Computed values

crystal; case; method; remark; lowest of the three normal-mode frequencies of carbon in a rigid host [1/cm]; C vibrational frequency (host atoms fixed, middle of three modes) [1/cm]; frequency of the highest of three localized C vibrations with the host held fixed [1/cm]
one additional C atom incorporated in an amorphous WN matrix; in one cell, at the most stable site, with nearby atoms W 2.01, W 2.01, W 2.22, W 2.22, W 2.31 Å away; DFT (r2SCAN); "a most stable site has a host atom moved to another place, and a lower one may have been missed; a learned potential made the glass"; 424; 538; 802
one additional C atom incorporated in an amorphous Ti₄₇N₃₃O₂₀ matrix; in one cell, at the most stable site, with nearby atoms Ti 2.07, Ti 2.21, Ti 2.26, Ti 2.27, Ti 2.31, Ti 2.62 Å away; DFT (r2SCAN); "a most stable site has a host atom moved to another place, and a lower one may have been missed; a learned potential made the glass"; 365; 433; 586